DFT results

| Compound | Case | Method | Remark | Result |
|---|---|---|---|---|
| amorphous InGaZnO4 (cooled at 3 K/ps) | Zn atom (neighbours O at 1.91, 2.00 and 2.03 Å; nearest metal Zn at 2.90 Å; 2.0 Å from the defect) at an O vacancy (charge +1; the missing O was bonded to 2 Ga and 2 Zn; nearest metals Ga at 1.8 Å, Zn at 2.0 Å, Zn at 2.3 Å, Ga at 2.4 Å and Ga at 3.6 Å) | r²SCAN | a learned potential made the glass; this form is never the stable one in HSE06 | net s spin on the atom (in its PAW sphere) 0.018 electrons; net p spin on the atom (in its PAW sphere) 0.028 electrons; net d spin on the atom (in its PAW sphere) 0.018 electrons |
| a-Ga2O3 | Ga atom (neighbours O at 1.85, 1.86 and 1.90 Å; nearest metal Ga at 2.87 Å; 1.68 Å from the defect) with the most spin in its sphere at an O vacancy (charge +1; the missing O was bonded to 3 Ga; nearest metals Ga at 1.7 Å, Ga at 2.0 Å, Ga at 2.3 Å, Ga at 3.1 Å and Ga at 3.6 Å) | LAK on r2SCAN geometries | a learned potential made the glass; this form is never the stable one in HSE06 | net s spin on the atom (in its PAW sphere) 0.101 electrons; net p spin on the atom (in its PAW sphere) 0.097 electrons; net d spin on the atom (in its PAW sphere) 0.014 electrons |
| amorphous In-Zn oxide (In:Zn = 1:3) | O atom (neighbours Zn at 1.95 Å (which has 4 O), Zn at 1.97 Å (4 O), Zn at 1.98 Å (4 O), Zn at 2.00 Å (5 O); 2.35 Å from the defect) at interstitial H (charge 0; as H on metal; nearest metals Zn at 1.7 Å, Zn at 1.8 Å, Zn at 2.8 Å, Zn at 2.9 Å and In at 2.9 Å) | LAK on r2SCAN geometries | a learned potential made the glass; the structure isn't a minimum in HSE06; this form is never the stable one in HSE06 | net s spin on the atom (in its PAW sphere) 0.005 electrons; net p spin on the atom (in its PAW sphere) 0.150 electrons |
| amorphous In-Ga-Zn-O (In:Ga:Zn = 3:1:1) | In atom (neighbours O at 2.12, 2.13, 2.19, 2.22 and 2.26 Å; nearest metal Ga at 2.98 Å; 2.14 Å from the defect) at an O vacancy (charge +1; the missing O was bonded to 3 In; nearest metals In at 2.1 Å, In at 2.1 Å, In at 2.1 Å, Ga at 3.5 Å and In at 3.8 Å) | LAK on r2SCAN geometries | a learned potential made the glass; this form is never the stable one in HSE06 | net s spin on the atom (in its PAW sphere) 0.025 electrons; net p spin on the atom (in its PAW sphere) 0.024 electrons; net d spin on the atom (in its PAW sphere) 0.006 electrons |
| non-crystalline Ga-Zn oxide of metal composition Ga:Zn = 5:1 | Ga atom (neighbours O at 1.84, 1.86, 1.86 and 1.86 Å; nearest metal Ga at 2.75 Å; 4.21 Å from the defect) at an O vacancy holding one H (charge 0; as H on metal; the missing O was bonded to 3 Ga; nearest metals Ga at 1.6 Å, Ga at 1.7 Å, Ga at 1.9 Å, Zn at 3.2 Å and Ga at 3.3 Å) | HSE06 on r2SCAN geometries | a learned potential made the glass; this form is never the stable one in HSE06 | net s spin on the atom (in its PAW sphere) 0.003 electrons; net p spin on the atom (in its PAW sphere) 0.003 electrons; net d spin on the atom (in its PAW sphere) 0.000 electrons |
| non-crystalline In-Ga oxide of metal composition In:Ga = 1:2 | Ga atom (neighbours O at 1.86, 1.95, 2.04 and 2.20 Å; nearest metal In at 2.90 Å; 1.87 Å from the defect) with the most spin in its sphere at an O vacancy holding one H (charge 0; as H on metal; the missing O was bonded to 2 In and 1 Ga; nearest metals In at 1.8 Å, Ga at 1.9 Å, In at 2.4 Å, Ga at 3.2 Å and Ga at 3.3 Å) | r²SCAN | a learned potential made the glass; it may ionize in a larger cell; this form is never the stable one in HSE06 | net s spin on the atom (in its PAW sphere) 0.130 electrons; net p spin on the atom (in its PAW sphere) 0.084 electrons; net d spin on the atom (in its PAW sphere) 0.003 electrons |
| amorphous Ga-Zn oxide (Ga:Zn = 1:1) | O atom (neighbours Ga at 1.92 Å (which has 3 O), Ga at 1.97 Å (5 O), Zn at 2.01 Å (4 O), Zn at 2.08 Å (5 O); 3.18 Å from the defect) at an O vacancy (charge +1; the missing O was bonded to 1 Ga and 3 Zn; nearest metals Ga at 1.9 Å, Zn at 2.5 Å, Zn at 2.6 Å, Zn at 2.7 Å and Ga at 3.6 Å) | HSE06 on r2SCAN geometries | a learned potential made the glass; this form is never the stable one in HSE06 | net s spin on the atom (in its PAW sphere) 0.007 electrons; net p spin on the atom (in its PAW sphere) 0.050 electrons |
| amorphous In-Ga-Zn-O (In:Ga:Zn = 1:1:4) | In atom (neighbours O at 2.10, 2.12, 2.14, 2.24, 2.46 and 2.50 Å; nearest metal Zn at 3.05 Å; 4.4 Å from the defect) at an O vacancy (charge +1; the missing O was bonded to 1 In and 2 Zn; nearest metals Zn at 1.6 Å, Zn at 1.7 Å, Zn at 2.7 Å, In at 3.0 Å and In at 3.1 Å) | LAK on r2SCAN geometries | a learned potential made the glass; it may ionize in a larger cell; this form is never the stable one in HSE06 | net s spin on the atom (in its PAW sphere) 0.001 electrons; net p spin on the atom (in its PAW sphere) 0.000 electrons; net d spin on the atom (in its PAW sphere) 0.000 electrons |
| amorphous In-Ga-Zn-O (In:Ga:Zn = 3:1:2) | H atom (neighbours Zn at 1.73 Å (which has 4 O); nearest O at 2.24 and 2.44 Å) with the most spin in its sphere at interstitial H (charge 0; as H on metal; nearest metals Zn at 1.7 Å, In at 2.6 Å, In at 2.7 Å, Zn at 3.0 Å and Ga at 3.0 Å) | LAK on r2SCAN geometries | a learned potential made the glass; the structure isn't a minimum in HSE06; this form is never the stable one in HSE06 | net s spin on the atom (in its PAW sphere) 0.263 electrons |
| non-crystalline In-Ga oxide of metal composition In:Ga = 1:1 | In atom (neighbours O at 2.07, 2.10, 2.10, 2.16 and 2.26 Å; nearest metal In at 3.17 Å; 5.02 Å from the defect) at an O vacancy (charge +1; the missing O was bonded to 1 In and 2 Ga; nearest metals In at 1.5 Å, Ga at 1.8 Å, Ga at 3.5 Å, Ga at 3.5 Å and In at 3.5 Å) | LAK on r2SCAN geometries | a learned potential made the glass; this form is never the stable one in HSE06 | net s spin on the atom (in its PAW sphere) 0.002 electrons; net p spin on the atom (in its PAW sphere) 0.002 electrons; net d spin on the atom (in its PAW sphere) 0.001 electrons |
| amorphous In-Ga-Zn-O (In:Ga:Zn = 5:1:6) | H atom (neighbours Zn at 1.74 Å (which has 4 O); nearest O at 2.26 and 2.46 Å) at interstitial H (charge 0; as H on metal; nearest metals Zn at 1.7 Å, In at 2.5 Å, Zn at 3.1 Å, In at 3.1 Å and In at 3.3 Å) | HSE06 on r2SCAN geometries | a learned potential made the glass; the structure isn't a minimum in HSE06; this form is never the stable one in HSE06 | net s spin on the atom (in its PAW sphere) 0.231 electrons |
| amorphous In-Zn oxide (In:Zn = 1:1) | O atom (neighbours In at 2.10 Å (which has 5 O), Zn at 2.11 Å (4 O), In at 2.17 Å (6 O), In at 2.25 Å (5 O); 2.44 Å from the defect) at an O vacancy holding two H (charge +1; as two H on metals; the missing O was bonded to 2 In and 1 Zn; nearest metals Zn at 1.8 Å, In at 2.1 Å, In at 2.2 Å, In at 3.2 Å and In at 3.4 Å) | r²SCAN | a learned potential made the glass; the structure isn't a minimum in HSE06; this form is never the stable one in HSE06 | net s spin on the atom (in its PAW sphere) 0.002 electrons; net p spin on the atom (in its PAW sphere) 0.065 electrons |
| amorphous In-Ga-Zn-O (In:Ga:Zn = 4:1:1) | In atom (neighbours O at 2.07, 2.16, 2.18, 2.23 and 2.27 Å; nearest metal In at 3.19 Å; 2.17 Å from the defect) at an O vacancy (charge +1; the missing O was bonded to 4 In; nearest metals In at 2.2 Å, In at 2.2 Å, In at 2.3 Å, In at 2.7 Å and In at 3.8 Å) | LAK on r2SCAN geometries | a learned potential made the glass; it may ionize in a larger cell; this form is never the stable one in HSE06 | net s spin on the atom (in its PAW sphere) 0.024 electrons; net p spin on the atom (in its PAW sphere) 0.015 electrons; net d spin on the atom (in its PAW sphere) 0.004 electrons |
| amorphous In-Ga-Zn-O (In:Ga:Zn = 1:1:2) | In atom (neighbours O at 2.05, 2.13, 2.13, 2.14 and 2.21 Å; nearest metal In at 3.04 Å; 5.75 Å from the defect) at an O vacancy holding two H (charge +1; as H2; the missing O was bonded to 2 In and 2 Zn; nearest metals In at 2.1 Å, Zn at 2.3 Å, In at 2.6 Å, Zn at 3.0 Å and Ga at 3.4 Å) | HSE06 on r2SCAN geometries | a learned potential made the glass; it may ionize in a larger cell; this form is never the stable one in HSE06 | net s spin on the atom (in its PAW sphere) 0.004 electrons; net p spin on the atom (in its PAW sphere) 0.001 electrons; net d spin on the atom (in its PAW sphere) 0.001 electrons |
| amorphous In-Ga-Zn-O (In:Ga:Zn = 1:3:2) | O atom (neighbours Ga at 1.92 Å (which has 3 O), Ga at 1.99 Å (4 O), Zn at 2.09 Å (5 O), In at 2.29 Å (5 O); 2.83 Å from the defect) at an O vacancy holding one H (charge 0; as H on metal; the missing O was bonded to 2 Ga and 1 Zn; nearest metals Ga at 1.7 Å, Zn at 1.9 Å, Ga at 1.9 Å, Ga at 2.9 Å and Zn at 3.5 Å) | LAK on r2SCAN geometries | a learned potential made the glass; this form is never the stable one in HSE06 | net s spin on the atom (in its PAW sphere) 0.004 electrons; net p spin on the atom (in its PAW sphere) 0.034 electrons |
| amorphous In-Zn oxide (In:Zn = 5:1) | H atom (neighbours In at 1.87 Å (which has 4 O), In at 2.11 Å (5 O), In at 2.19 Å (5 O); nearest O at 2.54 and 2.57 Å) at an O vacancy holding two H (charge +1; as two H on metals; the missing O was bonded to 3 In; nearest metals In at 2.1 Å, In at 2.1 Å, In at 2.2 Å, Zn at 3.3 Å and Zn at 3.4 Å) | HSE06 on r2SCAN geometries | a learned potential made the glass; the structure isn't a minimum in HSE06; this form is never the stable one in HSE06 | net s spin on the atom (in its PAW sphere) 0.002 electrons |